With r2SCAN+rVV10, we obtain for KH4ClF4 in C2 a density of 2.08 g/cm³ and a cohesive energy of 3.32 eV/atom.

Calculations on Hg2BO3 in P-1 with r2SCAN+D4 yield a density of 7.88 g/cm³ and an energy above competing phases of 69 meV/atom.

With PBE, we obtain for LiTlSnTe2 in P4/nmm a density of 5.89 g/cm³, an energy above competing phases of 38 meV/atom and a cohesive energy of 2.80 eV/atom.

Calculations on CaPbHgO4 in P2/m with r²SCAN yield a density of 8.68 g/cm³, an energy above competing phases of 37 meV/atom and a cohesive energy of 3.87 eV/atom.